Calculated properties

Calculations on Au substituting for Si at the Σ7 (321)[-111] symmetric tilt grain boundary in diamond-cubic Si (q = 0, areal solute density of 1 per 1.66 nm²) with r²SCAN (remark: not checked against measurements) yield a segregation energy from a substitutional site in bulk Si (negative if bound) (most stable site) of -0.99 eV.